Computed values

Ta2MoCo9 (R3m) was studied in r²SCAN, where its cell volume per atom equals 12 Å^3/atom.
Within r²SCAN+D3(BJ), As2Te3 (C2/m) is found to have a cell volume per atom of 28 Å^3/atom.
Within GGA-PBEsol, SrPbMgH6 (P3m1) is found to have a cell volume per atom of 12 Å^3/atom.
Within SevenNet-l3i5+D3(BJ) (machine-learned potential), C2H2Cl4 (P2_1/c) (at 0.5 GPa) is found to have a cell volume per atom of 17 Å^3/atom.
Within r²SCAN-L, Zr2Ni4ZnAl (P-3m1) is found to have a cell volume per atom of 15 Å^3/atom.
BaPd2Ga (R-3m) (under biaxial strain of -1.5% in the (0001) plane) was studied in GGA-PBEsol, where its cell volume per atom equals 23 Å^3/atom.
Within r²SCAN, SrMg3PbN4 (P-1) (P1 ordering, 27% unlike pairs) is found to have a cell volume per atom of 15 Å^3/atom.
HfSnS2Te2 (Imma) (under biaxial strain of +2.4% in the (001) plane) was studied in GGA-PBEsol, where its cell volume per atom equals 27 Å^3/atom.